Computed values

We ran DD-PBE0 on HSE06 geometries on Si on Al's site next to Zr on Al's site in wurtzite AlN (space group P63mc) (charge +1, spin 1/2, about C1 symmetry, nucleus: N with 3 Al at 1.86 to 1.88 Å and 1 Zr at 2.20 Å, 2.2 Å from the atom with the most spin) and found that its isotropic hyperfine parameter A_iso of ¹⁴N is -2.33 MHz, its axial part b of the ¹⁴N hyperfine interaction (A∥ = a_iso + 2b) is 1.56 MHz, its e²Qq/h (¹⁴N) is 0.46 MHz and its integrated spin magnetization in the atom's Voronoi volume is 0.049 electrons.
We ran PBEsol on HSE06 geometries on H at an interstitial site next to Mg at the B position in h-boron nitride (space group P6₃/mmc, No. 194) (at the measured lattice, charge -1, spin 1/2, about Cs symmetry, nucleus: N with 3 B at 1.43 to 1.48 Å, 1.48 Å from the atom with the most spin, mean of 2 alike) (remark: this charge is never the stable one) and found that its isotropic hyperfine parameter A_iso of ¹⁴N is 8.73 MHz, its axial part b of the ¹⁴N hyperfine interaction (A∥ = a_iso + 2b) is 1.73 MHz, its e²Qq/h (¹⁴N) is -0.46 MHz and its integrated spin magnetization in the atom's Voronoi volume is 0.044 electrons.